First-principles data

According to HSE06, MgZrAu2 in P63/mmc (remark: doubtful: it includes the strain energy of another functional's geometry) has a formation enthalpy of -0.57 eV/atom.

According to PBEsol, RbLaSe₂ in P-3m1 has a formation enthalpy of -1.74 eV/atom.

At the r2SCAN level, Hf₆N₂O in P-31m shows a formation enthalpy of -1.52 eV/atom.

According to rev-vdW-DF2, Zr₅TaAu₂ in P-4m2 (remark: doubtful: it includes the strain energy of another functional's geometry) has a formation enthalpy of -0.32 eV/atom.

At the PBEsol level, Cu₂TaNbO₆ in C2/m shows a formation enthalpy of -2.04 eV/atom.

At the LDA level, Si2STe2Se in Cm shows a formation enthalpy of -0.23 eV/atom.

According to r2SCAN, AgAuAlAsS4 in P1 has a formation enthalpy of -0.41 eV/atom.

At the HSE06 level, SrZrBi₂O₈ in C2/m shows a formation enthalpy of -1.76 eV/atom.